## Al6SbP2As3 in No. 8
PBE results
alloy formation enthalpy from the R3m parent compounds Al2PAs and Al2SbAs: 1.671 meV atom⁻¹

## Al6Sb2PAs3 in No. 8
PBEsol results
remark: doubtful: it includes the strain energy of another functional's geometry
alloy formation enthalpy from the R3m parent compounds Al2PAs and Al2SbAs: -1.075 meV atom⁻¹